DFT results

NbW2Mo4(110) (Fmmm) (5.1 Å film) was studied in DFT-PBEsol, where its electronic DOS in a window of about ±0.2 eV centered on the Fermi energy equals 1.053 states/eV per atom. A neutral Pt vacancy (site 1 of 3) in PtSe (P42/m) (32-atom cell, Pt-rich) was studied in DFT-PBEsol, where its ΔEf equals 1.56 eV. Within SCAN+rVV10, CoNi2Sb (P4/mmm) is found to have an electronic DOS in a window of about ±0.4 eV centered on the Fermi energy of 0.846 states/eV per atom. The (001) surface of NbPtAu (Cmcm) (6.9 Å film) was studied in DFT (LDA), where its electronic DOS in a window of about ±0.2 eV centered on the Fermi energy equals 1.260 states/eV per atom. TaNb2Ru5(100) (Pbam) (10.8 Å film) was studied in HISS, where its calculated bandgap energy equals 0.00 eV. Within r²SCAN+D3(BJ), a neutral H vacancy (10-fold site) in HfSeH2 (R-3m) (32-atom cell) is found to have an average outward movement of the atoms coordinating the defect site of -0.072 angstrom and a largest host-atom relaxation distance of 0.144 angstrom. An O atom occupying a N lattice site in Ti3InN (Pm-3m) (1 in 8) was studied in DFT-r2SCAN, where its a equals 4.182 angstrom, its ⟨dNN⟩ (dopant site, 6-fold coordination) equals 2.107 angstrom and its per-atom volume change ΔV/V0 equals 0.060 %. CdAl4SbAs3Se (Pm) was studied in DFT-PBEsol, where its electron band mass equals 0.10 m₀. RbHS (P21/m) was studied in DFT-r2SCAN, where its calculated bandgap energy equals 3.67 eV. CdHg2Te3(110) (F222) (4.5 Å film) was studied in DFT-HSE06, where its electron work function equals 4.46 eV. Within DFT-r2SCAN, a neutral Zn-on-Cu antisite (4-fold site) in La2Cu3ZnAl4 (P-4m2) (30-atom cell, from the pure elements) is found to have a ΔEf of -0.32 eV. Within PET-OMat-S (machine-learned potential), Ti7PtAg4 (C2/m) is found to have a formation energy from the elements of -0.07 eV per atom. HfIn2(010) (Cmmm) (13.5 Å film) was studied in AM05 (remark: doubtful: it includes the strain energy of another functional's geometry), where its surface energy σ equals 1.32 J m-2. InGa4Al(100) (C2/m) (6.8 Å film) was studied in DFT-HSE06, where its calculated bandgap energy equals 0.00 eV. Hf3ZrPt4Al2Bi2 (C2) was studied in DFT-PBEsol, where its V/N equals 20.8 A^3/atom. Within r²SCAN+D4, the (11-20) surface of Mg2Cd3S5 (R-3m) (5.6 Å film) is found to have a surface energy σ of 1.10 J m-2. TiSn2TaSe8 (P2/m) was studied in r²SCAN+rVV10, where its electronic DOS in a window of about ±0.4 eV centered on the Fermi energy equals 0.283 states/eV per atom. Cl substituting for O (site 1 of 2) in Cu4O3 (I41/amd) (1 in 12) was studied in r²SCAN+D3(BJ)-ATM, where its electronic DOS in a window of about ±0.4 eV centered on the Fermi energy equals 0.259 states/eV per atom, its DOS spin polarization near EF equals -37.59 %, its net magnetic moment of the simulation cell (spin only) equals 6.872 μB and its maximum site-projected spin moment equals 0.612 μB. Within DFT-PBEsol, V3Cr2 (I4/mmm) is found to have a lowest zone-center optical phonon frequency (negative if imaginary) of 81.18 cm-1. Hg2Zn3Se3Te2 (R3m) was studied in MACE-MPA-0 (machine-learned potential), where its VRH shear modulus G equals 16.42 GPa, its E_Hill equals 43.75 GPa, its elastic modulus C11 equals 68.26 GPa, its elastic modulus C12 equals 31.35 GPa, its elastic modulus C13 equals 27.45 GPa and its elastic modulus C33 equals 82.45 GPa. Within optB88-vdW, the (100) surface of BaZrIr (P4/nmm) (9.3 Å film) (remark: doubtful: it includes the strain energy of another functional's geometry) is found to have a surface energy σ of 1.10 J m-2. Within DFT-r2SCAN, a Ge atom occupying a Bi lattice site in K2Ca2SbBi (P4mm) (1 in 4) is found to have an a of 5.363 angstrom, a unit-cell edge length c of 8.249 angstrom, a ⟨dNN⟩ (dopant site, 9-fold coordination) of 3.587 angstrom and a per-atom volume change ΔV/V0 of -1.033 %. A neutral vacant Sb site in TiSbTe (C2/m) (30-atom cell, from the pure elements) was studied in DFT-PBEsol, where its ΔEf equals 1.25 eV. Within DFT-HSE06, Y2Te3(001) (Fddd) (6.4 Å film) is found to have a surface energy σ of 0.41 J m-2. A neutral Sn-on-Zr antisite (4-fold site) in Zr6AuSn2 (P31m) (27-atom cell, from the pure elements) was studied in DFT-HSE06 (remark: doubtful: it includes the strain energy of another functional's geometry), where its ΔEf equals 0.15 eV. Within r²SCAN+rVV10, CsLiMnTe2 (I-4m2) (remark: not the ground state) is found to have a maximum site-projected spin moment of 4.539 μB. A neutral Sn-on-Si antisite (site 5 of 5) in SnSi5C2Ge4 (P1) (24-atom cell) was studied in DFT-PBEsol (remark: doubtful: the cells may differ in a second way, such as a distortion that only some of them made, so their differences needn't come from the stated change), where its average outward movement of the atoms coordinating the defect site equals 0.248 angstrom and its largest host-atom relaxation distance equals 0.655 angstrom. Within DD-PBE0, beta-TeO3 is found to have a lowest photon energy hν with α ≥ 10 μm⁻¹ of 4.204 eV, a reflectivity at 589 nm of 12.02 %, a real part of the complex refractive index at 589 nm of 2.061, an extinction coefficient κ (λ = 589 nm) of 0.000, a real part of the complex refractive index at 193 nm of 1.883 and an extinction coefficient κ (λ = 193 nm) of 0.837. Within DFT (LDA), CaLaAgSe3(010) (P21/m) (8.3 Å film) is found to have an ionization energy of 5.95 eV. A neutral Zn-on-Mg antisite in Sr5MgZn2 (Fmmm) (32-atom cell) was studied in DFT-r2SCAN, where its average outward movement of the atoms coordinating the defect site equals -0.065 angstrom and its largest host-atom relaxation distance equals 0.116 angstrom. A neutral Y-on-Li antisite (site 2 of 2) in Li2YScSe4 (P2/m) (32-atom cell, from the pure elements) was studied in DFT (LDA) (remark: doubtful: it includes the strain energy of another functional's geometry), where its ΔEf equals -1.16 eV. A neutral vacant Hf site (next to 6 Hf, 4 Ir and 4 Zn) in Hf4IrZn3 (Pmmm) (32-atom cell, from the pure elements) was studied in DFT-PBEsol, where its ΔEf equals 1.83 eV.